Calculated properties

| formula | symmetry | system | theory | remark | result |
|---|---|---|---|---|---|
| Ti8Zn | I4/mmm | - | r²SCAN | - | electron count per formula unit in the interstitial region 0.22 |
| Ba2ScCmO6 | Fm-3m | - | r²SCAN | - | energy of the lowest plasmon mode 1.14 eV; width of the transparent window on the high-energy side of the plasmon 0.00 eV |
| CaPtInSn | C2/m | - | r²SCAN | - | Pt-site Vzz -7.19 ×10²¹ V/m²; η of the EFG at Pt 0.73 |
| Ag₆CaF₁₂ | P1̄, no. 2 | - | r²SCAN | - | electron effective mass 12.00 mₑ |
| HgRbSb | P6₃/mmc, no. 194 | - | r2SCAN+rVV10 | - | magnitude of e²qQ/h at the Hg site 427 MHz; maximum mercury nuclear quadrupole resonance (NQR) frequency 213 MHz |
| PtAuSbO6 | C2/c | - | r²SCAN | - | average Bader volume of Pt 12.5 Å³; average Bader volume of Au 17.2 Å³; average Bader volume of Sb 9.4 Å³; average Bader volume of O 12.2 Å³ |
| Ir₄MgSnZn₂ | P4/mmm, no. 123 | - | r²SCAN | - | magnitude of e²qQ/h at the Ir site 55.8 MHz; maximum iridium nuclear quadrupole resonance (NQR) frequency 28.6 MHz |
| C15 YRh₂ (100) deposited on SiO₂ (100) [I4̄2d] | - | - | r2SCAN+rVV10 | this method failed a lab check: work of separation | work of separation W_sep 1.89 J/m² |
| SrY | P4/nmm, no. 129 | - | r²SCAN | - | DOS at EF 0.87 per eV per atom |
| TiVCu4Al2 | P4/mmm | - | r2SCAN+SOC | - | MAE per unit volume 0.0022 MJ/m³; magnetocrystalline anisotropy energy 0.0015 meV per magnetic atom |
| tetragonal AlInAs₂ (100) [zincblende (110)]/tetragonal Bi₂OS₂ (001) stack | - | - | r2SCAN+rVV10 with HSE06 band edges | - | valence band offset Ev(AlInAs₂) − Ev(Bi₂OS₂) 0.56 eV; conduction band offset Ec(AlInAs₂) − Ec(Bi₂OS₂) 1.30 eV |
| AuBiCa₂ | P4/mmm, no. 123 | 197Au Mössbauer spectroscopy | r2SCAN+rVV10 | - | quadrupolar splitting for Au -1.30 mm/s; Au-site Vzz -12.3 ×10²¹ V/m²; η of the EFG at Au 0.00 |
| M-LiO₈Ta₃ | - | - | r²SCAN | - | Frohlich coupling strength for holes 3.75; binding energy E_pol of a hole polaron 328 meV; polaron-renormalized hole effective mass 8.0 mₑ |
| BaN₂Zr | P4/nmm, no. 129 | - | HSE06+SOC | - | σ/τ (undoped, 900 K) 3.8e-05 ×10¹⁸ per Ω m s |
| K2ZrGe2O7 | C2/c | Nb on Zr's site, in the growth that favours it most | r2SCAN with HSE06 band edges | - | defect formation energy at mid-gap -0.16 eV |
| AsOSe₂Y | P4/nmm, no. 129 | p-type carriers | r2SCAN+SOC | The undoped crystal's own electrons and holes change the coefficient by 10 μV/K or more up to 10¹⁸ per cm³ at 300 K, up to 10¹⁹ at 600 K and up to 10²⁰ at 900 K, and the second set's often at heavier doping and lower temperature too. Those values, of which some even have their sign reversed, hang on the gap, and on giving electrons and holes the same relaxation time. r2SCAN usually makes a gap too narrow | Seebeck coefficient S at T = 600 K and doping concentration 1e+18 cm⁻³ -1 uV/K |